Relaxed structures from a DFT study of B substituting for Si at the coincidence interface of Si-terminated NiSi2(111) with N-terminated TiN(111)

They can include metastable forms and reference structures, such as a clean host or a free molecule. Learned potentials proposed many of the starting structures, and made any amorphous part.

A periodic cell (BN48Ni36Si71Ti36), relaxed in r2SCAN with the first 45 atoms held:
192
Lattice="9.52 3.2978 0 -7.616 6.5957 0 -0.0159 -0.3525 24.9285" pbc="T T T"
Ti 0.306 1.656 19.233
Ti 2.287 3.661 19.218
Ti -0.454 4.377 19.205
Ti -3.348 4.911 19.335
Ti -6.318 5.461 19.349
Ti 3.211 0.944 19.36
Ti -2.504 2.222 19.355
Ti 8.033 2.756 19.421
Ti 5.094 3.204 19.421
Ti 4.212 5.913 19.357
Ti 1.45 6.527 19.365
Ti -1.447 7.036 19.392
N 1.895 2.041 20.399
N -0.888 2.814 20.391
N 1.159 4.834 20.39
N 4.813 1.485 20.456
N 6.697 3.858 20.46
N -1.688 5.34 20.525
N 0.177 7.631 20.457
N 0.099 0.089 20.561
N -3.789 3.319 20.61
N 3.753 4.257 20.557
N -4.71 5.871 20.609
N 3.059 7.093 20.62
Si -4.98 4.329 21.495
Si 1.004 1.163 21.707
Si -1.187 4.036 21.697
Si 2.369 4.491 21.696
Si 6.536 4.207 22.139
Si 0.58 7.601 22.135
Si -3.011 7.752 22.138
Ni -3.132 3.182 22.677
Ni -4.908 6.486 22.681
Ni 2.627 6.594 22.68
Ni 0.74 3.223 22.897
Ni 8.427 3.162 22.915
Ni 4.562 3.312 22.918
Ni -1.251 6.493 22.939
Si -1.142 2.089 23.432
Si 2.664 2.154 23.442
Si 0.696 5.419 23.445
Si 6.453 2.124 23.494
Si -3.08 5.336 23.52
Si 4.481 5.473 23.521
Si 2.723 8.744 23.526
Si -3.09 3.554 0.057
Si -4.928 6.835 0.06
Si 2.662 6.904 0.061
Si 0.753 3.56 0.18
Si 4.532 3.609 0.197
Si 8.419 3.568 0.194
Si -1.176 6.811 0.212
Ni 2.667 2.416 0.907
Ni -1.192 2.475 0.906
Ni 6.462 2.463 0.904
Ni 0.786 5.784 0.911
Ni -3.081 5.717 0.969
Ni 4.539 5.804 0.955
Ni 2.697 9.067 0.957
Si 0.74 1.377 1.673
Si 2.657 4.642 1.66
Si -4.97 4.664 1.743
Si -1.139 4.661 1.668
Si 6.445 4.669 1.674
Si -3.057 7.936 1.686
Si 0.768 7.969 1.672
Si 2.654 2.441 3.241
Si -1.175 2.46 3.239
Si 6.455 2.453 3.25
Si 0.759 5.752 3.239
Si -3.087 5.739 3.278
Si 4.557 5.779 3.262
Si 2.651 9.063 3.264
Ni 0.725 1.378 4.001
Ni 2.668 4.635 3.974
Ni -1.146 4.656 3.991
Ni 6.455 4.652 4
Ni -3.068 7.94 4.019
Ni 0.746 7.947 3.995
Ni -4.994 4.668 4.073
Si -3.058 3.552 4.769
Si 0.748 3.558 4.79
Si 4.58 3.555 4.8
Si 8.357 3.561 4.785
Si -1.158 6.831 4.786
Si 2.635 6.827 4.802
Si -5.013 6.881 4.829
Si 2.683 4.634 6.32
Si 0.723 7.902 6.338
Si 0.633 1.417 6.448
Si -1.158 4.573 6.403
Si -5.032 4.68 6.384
Si 6.52 4.681 6.413
Si -3.086 7.95 6.357
Ni 8.337 3.458 7.045
Ni -3.136 3.595 7.011
Ni 4.584 3.538 7.088
Ni 0.807 3.615 7.055
Ni -1.187 6.822 7.066
Ni 2.619 6.795 7.105
Ni -5.034 6.903 7.13
Si -3.107 5.788 7.827
Si 6.445 2.426 7.899
Si 2.671 2.52 7.933
Si 0.684 5.746 7.934
Si 4.545 5.712 7.888
Si 2.602 8.988 7.893
Ni -1.127 2.447 8.331
Si -3.033 3.596 9.258
Si 8.321 3.528 9.378
Si 0.77 3.561 9.379
Si 2.562 6.664 9.509
Si -5.174 6.938 9.502
Si -1.224 6.873 9.455
Si 4.58 3.542 9.557
Ni 6.5 2.414 10.149
Ni -3.165 5.893 10.071
Ni 0.456 1.507 10.215
Ni 2.717 2.466 10.188
Ni 0.555 5.686 10.233
Ni 4.64 5.726 10.166
Ni 2.514 8.857 10.185
Si -4.924 4.631 10.524
Si -1.428 2.602 10.75
Si 4.629 1.457 11.2
Si 0.52 7.802 11.269
Si 6.506 4.247 11.425
Si -1.535 4.968 11.367
B 0.911 5.151 11.927
Si 0.492 1.618 12.337
Si -6.226 5.44 12.341
Si 4.306 5.963 12.328
N 4.782 1.558 12.981
N 0.187 7.675 13.043
N 0.234 -0.019 13.144
N 6.718 3.847 13.135
N -1.781 5.352 13.073
N 3.078 7.121 13.118
N 1.902 2.113 13.241
N -0.739 2.563 13.226
N 3.894 4.492 13.218
N 1.08 4.875 13.216
N -3.817 3.198 13.273
N -4.802 5.947 13.256
Ti 3.557 2.739 14.111
Ti -3.122 6.515 14.148
Ti 6.411 2.106 14.187
Ti -2.138 3.723 14.229
Ti -0.273 6.042 14.261
Ti -1.234 0.988 14.359
Ti 0.721 3.27 14.42
Ti 5.517 4.829 14.425
Ti 2.626 5.472 14.444
Ti 1.614 8.177 14.392
Ti 1.727 0.511 14.534
Ti -4.934 4.345 14.511
N 5.14 3.192 15.543
N -0.562 4.352 15.548
N -1.512 7.087 15.495
N 3.316 1.043 15.556
N 0.384 1.58 15.633
N -2.451 2.122 15.594
N 7.986 2.671 15.58
N 2.332 3.781 15.571
N -3.356 4.883 15.573
N 1.335 6.559 15.59
N -6.276 5.43 15.663
N 4.206 5.978 15.669
Ti 4.851 1.555 16.799
Ti 2.02 2.144 16.823
Ti -0.881 2.67 16.813
Ti 3.893 4.324 16.839
Ti 1.036 4.918 16.805
Ti -1.823 5.441 16.761
Ti 0.104 7.645 16.839
Ti 0.085 -0.074 16.869
Ti -3.734 3.21 16.863
Ti 6.736 3.766 16.862
Ti -4.638 5.96 16.868
Ti 2.94 7.118 16.893
N 0.721 3.241 17.987
N -2.137 3.811 18.04
N 1.664 0.474 18.058
N -1.243 1.045 18.081
N 6.429 2.127 18.135
N 3.611 2.623 18.074
N -4.985 4.328 18.113
N 5.47 4.852 18.111
N 2.643 5.421 18.06
N -0.206 6.025 18.059
N -3.054 6.526 18.09
N 1.652 8.2 18.119

A periodic cell (BN48Ni36Si71Ti36), relaxed in r2SCAN with the first 45 atoms held:
192
Lattice="9.52 3.2978 0 -7.616 6.5957 0 -0.0159 -0.3525 24.9285" pbc="T T T"
Ti 0.306 1.656 19.233
Ti 2.287 3.661 19.218
Ti -0.454 4.377 19.205
Ti -3.348 4.911 19.335
Ti -6.318 5.461 19.349
Ti 3.211 0.944 19.36
Ti -2.504 2.222 19.355
Ti 8.033 2.756 19.421
Ti 5.094 3.204 19.421
Ti 4.212 5.913 19.357
Ti 1.45 6.527 19.365
Ti -1.447 7.036 19.392
N 1.895 2.041 20.399
N -0.888 2.814 20.391
N 1.159 4.834 20.39
N 4.813 1.485 20.456
N 6.697 3.858 20.46
N -1.688 5.34 20.525
N 0.177 7.631 20.457
N 0.099 0.089 20.561
N -3.789 3.319 20.61
N 3.753 4.257 20.557
N -4.71 5.871 20.609
N 3.059 7.093 20.62
Si -4.98 4.329 21.495
Si 1.004 1.163 21.707
Si -1.187 4.036 21.697
Si 2.369 4.491 21.696
Si 6.536 4.207 22.139
Si 0.58 7.601 22.135
Si -3.011 7.752 22.138
Ni -3.132 3.182 22.677
Ni -4.908 6.486 22.681
Ni 2.627 6.594 22.68
Ni 0.74 3.223 22.897
Ni 8.427 3.162 22.915
Ni 4.562 3.312 22.918
Ni -1.251 6.493 22.939
Si -1.142 2.089 23.432
Si 2.664 2.154 23.442
Si 0.696 5.419 23.445
Si 6.453 2.124 23.494
Si -3.08 5.336 23.52
Si 4.481 5.473 23.521
Si 2.723 8.744 23.526
Si -3.104 3.569 0.062
Si -4.944 6.849 0.066
Si 2.649 6.915 0.066
Si 0.74 3.576 0.185
Si 4.517 3.629 0.201
Si 8.404 3.587 0.198
Si -1.194 6.831 0.216
Ni 2.653 2.432 0.919
Ni -1.208 2.496 0.916
Ni 6.445 2.486 0.913
Ni 0.766 5.804 0.915
Ni -3.098 5.738 0.973
Ni 4.525 5.822 0.967
Ni 2.676 9.079 0.969
Si 0.721 1.394 1.679
Si -1.16 4.684 1.683
Si 2.636 4.663 1.664
Si 6.429 4.691 1.694
Si -3.071 7.954 1.703
Si 0.743 7.987 1.691
Si -4.986 4.686 1.755
Si 0.725 5.78 3.248
Si -1.198 2.491 3.255
Si 2.632 2.465 3.258
Si 6.429 2.488 3.268
Si -3.111 5.769 3.289
Si 4.534 5.809 3.28
Si 2.62 9.082 3.281
Ni 0.698 1.399 4.004
Ni -1.179 4.689 4.013
Ni 2.634 4.666 3.978
Ni 6.434 4.692 4.032
Ni -3.084 7.968 4.045
Ni 0.702 7.97 4.023
Ni -5.016 4.7 4.089
Si -3.085 3.59 4.815
Si 0.715 3.584 4.792
Si 4.548 3.593 4.806
Si 8.329 3.589 4.808
Si -5.037 6.917 4.846
Si 2.604 6.861 4.806
Si -1.193 6.853 4.851
Si 2.636 4.678 6.331
Si -1.204 4.621 6.441
Si -5.061 4.729 6.405
Si 0.671 7.933 6.376
Si -3.115 7.994 6.394
Si 0.601 1.447 6.459
Si 6.501 4.744 6.464
Ni 0.761 3.64 7.045
Ni 8.307 3.49 7.071
Ni 4.548 3.6 7.083
Ni -3.173 3.659 7.072
Ni 2.584 6.842 7.097
Ni -5.062 6.953 7.141
Ni -1.235 6.849 7.169
Si 6.392 2.478 7.91
Si -3.178 5.838 7.916
Si 4.499 5.776 7.885
Si 2.586 9.034 7.902
Si 2.629 2.566 7.955
Si 0.678 5.775 7.954
Ni -1.197 2.47 8.327
Si 8.279 3.516 9.413
Si 0.631 3.628 9.365
Si -3.207 3.731 9.367
Si 4.548 3.661 9.547
Si 2.501 6.78 9.541
Si -5.195 7.056 9.55
Si -1.362 6.882 9.598
Ni 4.524 5.894 10.142
Ni 0.398 1.542 10.189
Ni 6.405 2.455 10.157
Ni 2.63 2.726 10.235
Ni 0.485 5.736 10.218
Ni -3.364 5.87 10.172
Ni 2.564 8.931 10.175
B -5.122 4.659 10.403
Si -1.498 2.644 10.687
Si 4.504 1.523 11.223
Si 0.492 7.822 11.233
Si -1.516 4.987 11.331
Si 6.484 4.276 11.435
Si 2.31 3.781 12.21
Si 0.413 1.587 12.313
Si -6.131 5.437 12.258
Si 4.296 6.032 12.279
N 4.764 1.57 13.004
N -1.771 5.334 13.045
N 0.204 7.673 13.008
N 0.271 -0.018 13.118
N 1.905 2.22 13.143
N 6.701 3.834 13.129
N 3.777 4.447 13.069
N 3.096 7.149 13.083
N -0.758 2.547 13.239
N 1.164 4.792 13.15
N -4.769 5.958 13.234
N -3.835 3.167 13.253
Ti -0.173 5.966 14.124
Ti -3.079 6.491 14.132
Ti 6.431 2.078 14.172
Ti -2.151 3.703 14.212
Ti 3.63 2.634 14.346
Ti 1.639 8.19 14.349
Ti -1.257 0.979 14.366
Ti 0.689 3.275 14.441
Ti 5.476 4.811 14.401
Ti 1.737 0.517 14.504
Ti -4.933 4.349 14.497
Ti 2.601 5.474 14.452
N -0.567 4.354 15.528
N -1.48 7.059 15.455
N 3.331 1.013 15.578
N 0.389 1.572 15.623
N -2.47 2.107 15.577
N 7.997 2.659 15.564
N 5.17 3.179 15.573
N 2.331 3.778 15.598
N -3.35 4.873 15.556
N -6.266 5.442 15.64
N 4.206 5.967 15.649
N 1.335 6.561 15.563
Ti -1.815 5.431 16.74
Ti 4.851 1.557 16.818
Ti 2.013 2.13 16.835
Ti -0.878 2.662 16.811
Ti -3.734 3.207 16.846
Ti 6.726 3.752 16.848
Ti 1.038 4.913 16.801
Ti -4.627 5.973 16.845
Ti 0.111 7.634 16.81
Ti 0.091 -0.081 16.857
Ti 3.901 4.335 16.856
Ti 2.949 7.107 16.871
N 0.714 3.237 17.987
N -2.137 3.808 18.033
N 1.664 0.469 18.058
N -1.243 1.036 18.073
N 6.436 2.119 18.133
N 3.612 2.622 18.076
N -4.982 4.332 18.101
N 5.473 4.853 18.11
N 2.643 5.426 18.058
N -0.203 6.021 18.052
N -3.047 6.521 18.088
N 1.656 8.194 18.108

A periodic cell (BN48Ni36Si71Ti36), relaxed in r2SCAN with the first 45 atoms held:
192
Lattice="9.52 3.2978 0 -7.616 6.5957 0 -0.0159 -0.3525 24.9285" pbc="T T T"
Ti 0.306 1.656 19.233
Ti 2.287 3.661 19.218
Ti -0.454 4.377 19.205
Ti -3.348 4.911 19.335
Ti -6.318 5.461 19.349
Ti 3.211 0.944 19.36
Ti -2.504 2.222 19.355
Ti 8.033 2.756 19.421
Ti 5.094 3.204 19.421
Ti 4.212 5.913 19.357
Ti 1.45 6.527 19.365
Ti -1.447 7.036 19.392
N 1.895 2.041 20.399
N -0.888 2.814 20.391
N 1.159 4.834 20.39
N 4.813 1.485 20.456
N 6.697 3.858 20.46
N -1.688 5.34 20.525
N 0.177 7.631 20.457
N 0.099 0.089 20.561
N -3.789 3.319 20.61
N 3.753 4.257 20.557
N -4.71 5.871 20.609
N 3.059 7.093 20.62
Si -4.98 4.329 21.495
Si 1.004 1.163 21.707
Si -1.187 4.036 21.697
Si 2.369 4.491 21.696
Si 6.536 4.207 22.139
Si 0.58 7.601 22.135
Si -3.011 7.752 22.138
Ni -3.132 3.182 22.677
Ni -4.908 6.486 22.681
Ni 2.627 6.594 22.68
Ni 0.74 3.223 22.897
Ni 8.427 3.162 22.915
Ni 4.562 3.312 22.918
Ni -1.251 6.493 22.939
Si -1.142 2.089 23.432
Si 2.664 2.154 23.442
Si 0.696 5.419 23.445
Si 6.453 2.124 23.494
Si -3.08 5.336 23.52
Si 4.481 5.473 23.521
Si 2.723 8.744 23.526
Si -3.076 3.561 0.062
Si -4.915 6.84 0.066
Si 2.677 6.911 0.067
Si 0.775 3.567 0.185
Si 4.548 3.62 0.203
Si 8.438 3.577 0.199
Si -1.161 6.82 0.215
Ni 2.69 2.422 0.924
Ni -1.171 2.486 0.913
Ni 6.479 2.473 0.913
Ni 0.802 5.795 0.917
Ni -3.064 5.727 0.976
Ni 4.558 5.815 0.969
Ni 2.714 9.072 0.972
Si 0.76 1.385 1.685
Si -1.12 4.672 1.682
Si 2.675 4.652 1.669
Si 6.468 4.679 1.687
Si -3.032 7.941 1.708
Si 0.785 7.977 1.692
Si -4.947 4.676 1.764
Si 2.696 2.446 3.265
Si -1.134 2.473 3.251
Si 6.494 2.464 3.267
Si -3.048 5.749 3.293
Si 0.792 5.764 3.251
Si 4.595 5.793 3.283
Si 2.689 9.069 3.287
Ni 0.763 1.385 4.014
Ni 2.701 4.647 3.985
Ni -1.109 4.669 4.008
Ni 6.501 4.667 4.016
Ni 0.78 7.955 4.022
Ni -4.947 4.683 4.106
Ni -3.016 7.944 4.055
Si -3.012 3.563 4.807
Si 0.786 3.568 4.805
Si 4.619 3.571 4.804
Si 8.399 3.57 4.813
Si -1.111 6.835 4.841
Si 2.676 6.84 4.819
Si -4.971 6.899 4.863
Si 2.728 4.649 6.341
Si -1.107 4.594 6.428
Si -4.966 4.703 6.429
Si 6.588 4.71 6.44
Si 0.78 7.916 6.379
Si -3.022 7.959 6.407
Si 0.687 1.428 6.477
Ni 8.397 3.475 7.078
Ni -3.069 3.612 7.059
Ni 0.853 3.617 7.063
Ni 4.645 3.567 7.079
Ni -1.115 6.823 7.147
Ni 2.679 6.81 7.111
Ni -4.979 6.931 7.167
Si 6.505 2.451 7.914
Si -3.064 5.79 7.872
Si 4.611 5.751 7.899
Si 2.664 9.012 7.92
Si 2.719 2.551 7.956
Si 0.775 5.73 7.986
Ni -1.079 2.435 8.322
Si 0.666 3.532 9.427
Si -2.841 3.587 9.382
Si 4.677 3.589 9.513
Si 8.405 3.622 9.468
Si 2.615 6.696 9.525
Si -1.143 6.9 9.552
Si -5.079 7.096 9.598
Ni -3.108 5.934 10.101
Ni 6.553 2.462 10.157
Ni 2.74 2.736 10.223
Ni 4.742 5.759 10.168
Ni 2.603 8.9 10.181
Ni 0.624 5.686 10.26
Ni 0.533 1.515 10.468
Si -4.86 4.662 10.49
Si 4.614 1.537 11.207
Si -1.182 2.604 11.344
Si -1.414 5.013 11.348
Si 0.58 7.81 11.258
Si 6.534 4.319 11.412
Si 2.28 3.732 12.196
Si -6.223 5.511 12.309
Si 4.289 6.02 12.291
B 0.497 1.544 12.581
N 4.775 1.569 12.996
N 0.216 7.672 13.021
N 0.256 0.071 13.128
N 1.848 2.18 13.126
N -0.736 2.509 13.114
N 6.688 3.841 13.132
N 3.753 4.441 13.066
N 1.147 4.774 13.134
N -1.77 5.338 13.059
N 3.077 7.158 13.09
N -4.797 5.968 13.247
N -3.848 3.171 13.27
Ti -0.188 5.968 14.132
Ti -3.094 6.502 14.131
Ti 6.434 2.085 14.171
Ti -1.25 0.968 14.336
Ti 3.618 2.629 14.338
Ti -2.194 3.744 14.271
Ti 0.67 3.268 14.408
Ti 5.472 4.809 14.399
Ti 2.583 5.468 14.444
Ti 1.632 8.19 14.375
Ti 1.726 0.54 14.506
Ti -4.95 4.355 14.495
N -0.571 4.355 15.528
N -1.488 7.062 15.458
N 3.326 1.016 15.581
N 0.369 1.584 15.607
N -2.476 2.106 15.575
N 7.983 2.668 15.564
N 5.156 3.179 15.568
N 2.315 3.776 15.586
N -3.36 4.877 15.561
N 4.192 5.966 15.647
N 1.327 6.562 15.565
N -6.275 5.447 15.65
Ti -1.817 5.431 16.746
Ti 4.844 1.559 16.82
Ti 2.002 2.134 16.829
Ti -0.884 2.664 16.809
Ti -3.747 3.208 16.849
Ti 6.716 3.758 16.846
Ti 1.028 4.912 16.795
Ti -4.625 5.968 16.84
Ti 0.107 7.641 16.813
Ti 0.077 -0.07 16.854
Ti 3.892 4.335 16.853
Ti 2.939 7.106 16.877
N 0.71 3.237 17.985
N -2.142 3.809 18.033
N 1.662 0.469 18.055
N -1.248 1.04 18.074
N 6.433 2.122 18.131
N 3.607 2.621 18.073
N -4.987 4.333 18.102
N 5.465 4.852 18.11
N 2.637 5.425 18.056
N -0.205 6.023 18.052
N -3.05 6.523 18.089
N 1.653 8.197 18.11

A periodic cell (BN48Ni36Si71Ti36), relaxed in r2SCAN with the first 45 atoms held:
192
Lattice="9.52 3.2978 0 -7.616 6.5957 0 -0.0159 -0.3525 24.9285" pbc="T T T"
Ti 0.306 1.656 19.233
Ti 2.287 3.661 19.218
Ti -0.454 4.377 19.205
Ti -3.348 4.911 19.335
Ti -6.318 5.461 19.349
Ti 3.211 0.944 19.36
Ti -2.504 2.222 19.355
Ti 8.033 2.756 19.421
Ti 5.094 3.204 19.421
Ti 4.212 5.913 19.357
Ti 1.45 6.527 19.365
Ti -1.447 7.036 19.392
N 1.895 2.041 20.399
N -0.888 2.814 20.391
N 1.159 4.834 20.39
N 4.813 1.485 20.456
N 6.697 3.858 20.46
N -1.688 5.34 20.525
N 0.177 7.631 20.457
N 0.099 0.089 20.561
N -3.789 3.319 20.61
N 3.753 4.257 20.557
N -4.71 5.871 20.609
N 3.059 7.093 20.62
Si -4.98 4.329 21.495
Si 1.004 1.163 21.707
Si -1.187 4.036 21.697
Si 2.369 4.491 21.696
Si 6.536 4.207 22.139
Si 0.58 7.601 22.135
Si -3.011 7.752 22.138
Ni -3.132 3.182 22.677
Ni -4.908 6.486 22.681
Ni 2.627 6.594 22.68
Ni 0.74 3.223 22.897
Ni 8.427 3.162 22.915
Ni 4.562 3.312 22.918
Ni -1.251 6.493 22.939
Si -1.142 2.089 23.432
Si 2.664 2.154 23.442
Si 0.696 5.419 23.445
Si 6.453 2.124 23.494
Si -3.08 5.336 23.52
Si 4.481 5.473 23.521
Si 2.723 8.744 23.526
Si -3.084 3.592 0.055
Si -4.926 6.873 0.057
Si 2.668 6.941 0.059
Si 0.76 3.604 0.178
Si 8.422 3.613 0.192
Si 4.534 3.658 0.195
Si -1.175 6.858 0.21
Ni -1.185 2.525 0.902
Ni 2.672 2.463 0.909
Ni 6.46 2.516 0.899
Ni 0.788 5.833 0.901
Ni -3.077 5.766 0.965
Ni 4.548 5.857 0.952
Ni 2.702 9.112 0.953
Si 2.663 4.698 1.645
Si 0.744 1.425 1.665
Si -4.963 4.721 1.743
Si -1.135 4.716 1.665
Si 6.452 4.725 1.671
Si -3.051 7.986 1.686
Si 0.768 8.022 1.658
Si -1.162 2.547 3.234
Si 2.664 2.518 3.24
Si 6.458 2.538 3.242
Si 0.769 5.835 3.226
Si -3.077 5.82 3.275
Si 4.575 5.866 3.258
Si 2.66 9.139 3.256
Ni 2.686 4.726 3.949
Ni 0.73 1.455 3.985
Ni -1.135 4.748 3.988
Ni 6.472 4.746 3.996
Ni -3.056 8.02 4.021
Ni 0.743 8.033 3.967
Ni -4.981 4.756 4.077
Si 0.767 3.647 4.749
Si -3.041 3.649 4.775
Si 4.595 3.647 4.78
Si 8.364 3.643 4.779
Si -1.144 6.922 4.8
Si 2.634 6.927 4.773
Si -5.008 6.975 4.831
Si 2.726 4.763 6.287
Si 0.726 8.034 6.306
Si 0.649 1.534 6.431
Si -1.134 4.69 6.403
Si -5.02 4.803 6.393
Si 6.553 4.82 6.414
Si -3.068 8.061 6.359
Ni 8.351 3.577 7.042
Ni -3.11 3.728 7.02
Ni 0.865 3.736 6.984
Ni 4.631 3.669 7.059
Ni 2.606 6.931 7.06
Ni -5.03 7.029 7.127
Ni -1.16 6.954 7.093
Si -3.096 5.912 7.84
Si 4.541 5.86 7.807
Si 2.745 2.65 7.913
Si 6.451 2.573 7.936
Si 0.71 5.865 7.912
Si 2.602 9.111 7.911
Ni -1.096 2.567 8.218
Si 0.873 3.71 9.247
Si -3.086 3.7 9.305
Si 8.273 3.724 9.361
Si 2.417 6.851 9.517
Si -1.273 7.063 9.467
Si -5.213 7.183 9.501
Si 4.623 3.804 9.56
Ni 4.476 6.019 10.022
Ni -3.221 6.109 10.072
Ni 0.416 1.648 10.203
Ni 6.484 2.599 10.233
Ni 2.725 2.769 10.209
Ni 0.409 5.757 10.202
Ni 2.429 9.024 10.199
Si -4.981 4.861 10.447
Si -1.092 3.201 10.494
Si 4.547 1.615 11.232
Si 0.5 7.822 11.268
Si -1.615 5.278 11.391
B 6.649 3.382 11.881
Si 2.311 3.753 12.204
Si 4.308 6.01 12.223
Si 0.355 1.603 12.318
Si -6.233 5.46 12.348
N 4.763 1.564 13.026
N 3.786 4.441 13.039
N 0.2 7.644 13.043
N 1.881 2.209 13.141
N 1.16 4.777 13.142
N -1.798 5.368 13.106
N 3.08 7.133 13.087
N 0.226 -0.007 13.151
N -3.837 3.146 13.229
N 6.749 3.769 13.154
N -0.787 2.546 13.265
N -4.804 5.956 13.262
Ti -2.163 3.684 14.194
Ti -0.171 5.953 14.157
Ti -3.115 6.498 14.178
Ti 6.42 2.026 14.257
Ti 3.626 2.632 14.35
Ti -1.229 0.976 14.423
Ti 0.686 3.281 14.443
Ti 5.462 4.808 14.39
Ti 2.608 5.468 14.429
Ti 1.619 8.168 14.393
Ti 1.726 0.529 14.513
Ti -4.94 4.335 14.486
N -0.577 4.343 15.536
N -1.488 7.042 15.495
N 3.32 1.012 15.594
N 0.386 1.572 15.639
N -2.48 2.104 15.579
N 7.989 2.649 15.598
N 5.167 3.175 15.581
N 2.328 3.775 15.598
N -3.36 4.861 15.56
N -6.27 5.435 15.649
N 4.205 5.955 15.639
N 1.334 6.544 15.577
Ti -1.821 5.427 16.745
Ti 4.844 1.556 16.829
Ti 2.007 2.122 16.837
Ti -0.887 2.663 16.815
Ti -3.736 3.199 16.839
Ti 1.04 4.908 16.803
Ti 0.111 7.628 16.837
Ti 0.087 -0.09 16.872
Ti 6.722 3.748 16.858
Ti 3.899 4.326 16.852
Ti -4.636 5.965 16.851
Ti 2.951 7.09 16.872
N 0.712 3.236 17.989
N -2.142 3.806 18.037
N 1.662 0.466 18.063
N -1.246 1.035 18.079
N 6.433 2.116 18.138
N 3.607 2.62 18.08
N -4.983 4.326 18.101
N 5.47 4.85 18.111
N 2.644 5.42 18.06
N -0.204 6.014 18.059
N -3.052 6.519 18.093
N 1.66 8.186 18.113
